We ran hybrid DFT (HSE06) on Hf10MoGe5 [Pm] (middle pair) and found that its density of electronic states g(E) within roughly 0.4 eV on either side of the Fermi level is 0.487 states/eV per atom.

When a (100)-oriented Sc4GeO8 surface [C2/m] (5.0 Å thick layer) is calculated with r²SCAN+D3(BJ)-ATM, the specific surface energy is 1.32 J/m².